Computed values

crystal  system  method  remark  energy of the broken-symmetry singlet relative to the triplet [kJ/mol]
gaseous ReF5  -  r²SCAN-D4//PBE0-D3(BJ)  -  34.3
gaseous NiCl2(AsH3)  -  r²SCAN-D4//PBE0-D3(BJ)  -  30.0
gaseous WHCl3  -  PBE0-D3(BJ)  -  34.6
gaseous [MoCl5]2  -  PBE0-D3(BJ)  a ground state's spin is unsure  0.8
gaseous [WF5]2  -  PBE0-D3(BJ)  a ground state's spin is unsure  0.7
gaseous RhF  -  PBE0-D3(BJ)  spin-orbit coupling is treated only roughly  19.2
gaseous MoHCl3  -  ωB97M-V//PBE0-D3(BJ)  -  35.6
gaseous NiF2  -  ωB97M-V//PBE0-D3(BJ)  -  67.6
gaseous NiCl2(NMe3)  -  ωB97M-V//PBE0-D3(BJ)  -  47.6
gaseous PtCl4  -  r²SCAN-D4//PBE0-D3(BJ)  -  7.9
gaseous ReBr5  -  ωB97M(2)//PBE0-D3(BJ)  -  26.1
gaseous Sb(NMe2)  -  r²SCAN-D4//PBE0-D3(BJ)  a ground state's spin is unsure  11.1
gaseous [Mo(NMe2)5]2  -  ωB97M-V//PBE0-D3(BJ)  a ground state's spin is unsure  0.0
gaseous RhCl  -  ωB97M-V//PBE0-D3(BJ)  spin-orbit coupling is treated only roughly  24.2
gaseous MoHF3  -  r²SCAN-D4//PBE0-D3(BJ)  -  41.6
gaseous Ru(dmamp)2  dmamp: 1-dimethylamino-2-methyl-2-propoxo  r²SCAN-D4//PBE0-D3(BJ)  -  5.1